Computed values

When LaPd4Ag (space group F-43m) is calculated with OFR2, the formation energy from the elements is -0.54 eV atom⁻¹.
When tetragonal Li₂BaNb₂O₇ (space group I4/mmm) is calculated with r2SCAN meta-GGA, the formation energy from the elements is -2.97 eV atom⁻¹.